First-principles data

Q: What does MACE-MPA-0 (machine-learned potential) give for triclinic AlGaP2Te4Se4 (P1, #1)?
A: The shear sound speed (polycrystalline) is 1.454 km s⁻¹ and the Debye characteristic temperature from elastic data is 152.9 K.